First-principles data

## Bi atom inserted into amorphous Ni50Ta50, atom relaxed after insertion at the largest voids, unweighted mean over sites
r2SCAN results
remark: a learned potential made the glass
Bader charge of Bi (at rest): -0.45 e
Bader volume of Bi (at rest): 21.5 Å³
magnetic moment of Bi (at rest): 0 μB
distance from Bi to its nearest atom (at rest): 2.54 Å

## MoSi2 [#139], Bi diffusion via vacancies, occupying the Si lattice site, associated with a missing Si atom
r2SCAN results
Bader charge of Bi (at the transition state): 0.01 e
magnetic moment of Bi (at the transition state): 0 μB
relaxation volume (at the transition state): 12.5 Å³
shortest Bi-Mo distance (at the transition state): 2.67 Å
shortest Bi-Si distance (at the transition state): 2.71 Å

## Bi atom inserted into amorphous TiB2, atom relaxed after insertion at the largest voids, unweighted mean over sites
r2SCAN results
remark: a learned potential made the glass
Bader charge of Bi (at rest): 0.11 e
Bader volume of Bi (at rest): 21.7 Å³
magnetic moment of Bi (at rest): 0 μB
distance from Bi to its nearest atom (at rest): 2.35 Å